Simulation summary

formula, case, method, "d_Si-Cl (new bond, product) [Å]", "d_Si-H (new bond, product) [Å]"
"Si(111) with a full layer of H, one on each top Si atom", "etch step (*Si)2SiCl2 + HCl(g) → (*Si)SiCl3 + *SiH (HCl breaking the Si-Si back bond; once the site has reacted with 1 HCl), 1.15 nm² cell", r2SCAN+rVV10, 2.05, 1.48